First-principles data

compound & symmetry & theory & theoretical Eg [eV] \\
\hline
Sn2GeSi5 & Amm2 & HSE06 & 0.8 \\